{"compound": "single hydrogen solute atom on a substitutional site 4.4 Å below the (110) surface of tungsten", "system": "H sits at the side of the vacancy, whose formation is included", "method": "BEEF-vdW on rescaled rev-vdW-DF2 geometries", "remark": "the same calculation in rev-vdW-DF2 missed its lab check on pure metals", "substitution energy (H taken from gaseous ½ H2, W returned to solid W) [eV]": 3.29}